DFT results

1. V₁₀Ge₃Si₃ [Fmm2]: PBE maximum atom-resolved spin moment 0.000 Bohr magnetons
2. V₂TeO₆ [P4₂/mnm]: r²SCAN maximum atom-resolved spin moment 1.730 Bohr magnetons
3. Li₄TiVO₆ [C2/c]: r²SCAN maximum atom-resolved spin moment 0.950 Bohr magnetons
4. Cu₃MnRhO₅ [P2/m]: r²SCAN maximum atom-resolved spin moment 3.830 Bohr magnetons